formula; space group; method; result
Sr2OSe; P21/c; HSE06; "calculated direct band gap 4.18 eV; calculated SOC-corrected band gap 4.10 eV"
Ca2ThPuN4; P2/m; r2SCAN shifted to the HSE06 gap; "refractive index n at 4° from [100] (λ = 589 nm) 2.80; refractive index n for 589 nm light polarised almost normal to the a–b plane 3.56; refractive index n along [010] at λ = 589 nm 4.23"